Simulation summary

1. F diffusion within the Σ5 symmetric tilt grain boundary with (310) boundary plane and [001] tilt axis in fcc Ir: DFT (PBEsol) (remark: the same calculation in r2SCAN missed its lab check) E_seg relative to the most stable bulk Ir site (negative = bound) -1.67 eV